Computed values

Formula; System; Method; Remark; E_bind (> 0 if bound) relative to interstitial H 3.8 Å into amorphous HfO2, EF at VBM (a-HfO2) [eV]
V_O + H near the interface of a-HfO2 on a-SiO2; distance from interface 1 into the amorphous HfO2: 2.0 Å; r²SCAN; "one site in one model; the defect moves or rebonds away from this site; a lower structure may be missing; the passivant doesn't stay bonded at the defect; a nearby site is lower; a lower state of another sort isn't counted; includes a wider rearrangement of the stack; not checked against measurements"; -1.33